DFT results

Si (top layer: 29 nm, [P] = 3×10¹⁹ cm⁻³, substrate: [Ga] = 3×10¹⁷ cm⁻³, anneal: 0.028 s at 1250 °C); r²SCAN solubility by mass action in a pair-diffusion simulation; electrically active surface concentration 2.96 10¹⁹ cm⁻³
Cs$_{2}$CdSnO$_{4}$ in No. 82; r²SCAN; position of the hole polaron level relative to the valence band edge 1.28 eV; stabilisation energy of the self-trapped hole relative to the delocalised hole 0.41 eV
C15 Laves phase BaPt$_{2}$, (331) slab; r²SCAN; surface energy γ 1.01 J m-2
BaZr$_{2}$TeS$_{3}$ in No. 139; r²SCAN+rVV10; enthalpy of formation -1.95 eV/atom
InP: InP with 1 Si and 2 H added, and 2 In removed, structure ebbe8b; our DFT code (PBEsol); energy change from the start -1.47 eV
Pd$_{4}$P in No. 114, (103) slab; r²SCAN; surface energy γ 1.51 J m-2
CdZn$_{25}$OS$_{25}$ in No. 146; r²SCAN; enthalpy of formation -0.99 eV/atom
Ba-P defect in GaN; VASP (PBE+U); E$_{t}$ − E$_{v}$ 1.530 eV; temperature of the DLTS peak 905 K; E$_{PL}$ 1.37 eV; radiative electron capture coefficient 0.0980 10⁻¹³ cm³/s
YInSe$_{2}$ in No. 166; r²SCAN+rVV10; magnetic moment per atom 0.00 μ_B/atom
MgZnSnSe$_{4}$ in No. 82; r²SCAN+rVV10; enthalpy of formation -0.80 eV/atom
TlCuSb$_{2}$Se$_{4}$ in No. 160; r²SCAN; atomic volume 26.4 A^3/atom
TbNi4Ga in F-43m, #216; r²SCAN; atomic volume 13.4 A^3/atom
Si: the Si(001) surface with 1 C, 1 Ge and 1 H added, structure 01dade; r²SCAN; energy change from the start -0.45 eV
Os(0001) at +2% strain, 25 °C, 100 Pa; our DFT code (PBE) (remark: counted from water less hydrogen); energy of adsorbed oxygen -0.21 eV
NaCuTe in P4/nmm; r²SCAN+rVV10; enthalpy of formation -0.57 eV/atom
CoB$_{3}$S$_{3}$ in No. 36; GGA-PBEsol; crystal density 4.06 g/cm^3
WS$_{2}$:Nb ([Nb] = 10^17.4 cm⁻³, growth temperature 650 °C, anion share 0.3); VASP (PBEsol); log10 of the p-type carrier density in 1/cm³ 17.10; acceptor ionization energy 0.110 eV; supersaturation (μ − μ$_{sat}$) -0.977 eV
Y$_{2}$CuO$_{2}$I$_{3}$ in No. 11; r²SCAN+rVV10; crystal density 5.48 g/cm^3; energy above the convex hull of competing phases 29 meV per atom; energy of cohesion 5.16 eV/atom
CsIrGe in No. 139, (001) slab; r²SCAN; surface energy γ 0.04 J m-2
BaSrZr$_{2}$O$_{6}$ in No. 225; HSE; calculated minimum direct energy gap 4.79 eV
Er$_{2}$Pt in No. 62, (112) slab; r²SCAN; E$_{vac}$ − E$_{F}$ 3.47 eV
CdTe: CdTe with 1 In and 1 P added, and 1 Cd and 2 Te removed, in charge state −2, structure 77a8cb; our DFT code (PBEsol); energy change from the start 0.29 eV
H3CO–Si–Si(O)–Cl dimers at +1% strain; GGA-PBE; destabilisation due to strain and steric congestion 0.98 eV per dimer; ionization potential (IP) 4.70 eV
HfSnO$_{4}$ in No. 65; DD-RSH-CAM with spin-orbit coupling; calculated E$_{g}$ 5.41 eV